Simulation summary

compound	system	functional	remark	ΔE_ads before reaction (negative if bound) [eV]	energy of the product relative to the separated reactants [eV]
otherwise H-saturated Ge(001)(2×1)	reaction SiH2Cl2(g) → SiH2Cl* + Cl* (dissociative adsorption; SiH2Cl goes to the Ge atom and Cl to the Sn atom) at neighbouring atoms of two dimers in one row (bare Ge and bare Sn), 2.56 nm² cell	HSE06-D3(BJ)//r2SCAN+rVV10 with a ωB97M-V cluster correction	not checked against measurements	-0.67	-1.84